First-principles data

1. reaction Ru(tmm)(CO)3* → Ru(tmm)(CO)2* + CO* on Ru(10-15) precovered with 2.4 tmm per nm², 1.69 nm² cell, tmm: trimethylenemethane: RPBE//rev-vdW-DF2 (remark: the clean surface's value is doubtful) energy of the transition state less that on the clean surface, both relative to the gas 2.94 eV
2. Ni(iPr-amd)2* → Ni(CH3CH(CH3)NC(CH3)NC(CH3)CH3)(iPr-amd)* + H* on Al/Ni-terminated NiAl(110) in the presence of 4.9 preadsorbed C2H5 per nm², 1.64 nm² cell, iPr-amd: N,N'-diisopropylacetamidinate: RPBE//rev-vdW-DF2 (remark: the barrier may be too high, as the path starts above the reactants' lowest state; the clean surface was searched harder than the layer; it binds differently on the clean surface) energy of the transition state less that on the clean surface, both relative to the gas 1.00 eV
3. surface reaction SiH2Cl2* → SiH2Cl* + Cl* on silicon-terminated TaSi2(10-12) precovered with 3.9 N(CH3)2/nm², in-plane cell area 1.53 nm²: RPBE//rev-vdW-DF2 (remark: the layer rearranges into a higher form than its reference, and a lower one may exist; it binds differently on the clean surface; further bonds break past the saddle) energy of the transition state less that on the clean surface, both relative to the gas 1.64 eV
4. reaction Ru(EtCp)2* → Ru(cyclo[C(CHCH3)CHCHCHCH])(EtCp)* + H* on Al-terminated RuAl(100) precovered with 13.6 H per nm², in-plane cell area 1.61 nm²: r2SCAN+rVV10//rev-vdW-DF2 (remark: the same calculation in rev-vdW-DF2 missed its lab check on clean surfaces' barriers; it binds differently on the clean surface) energy of the transition state less that on the clean surface, both relative to the gas -0.61 eV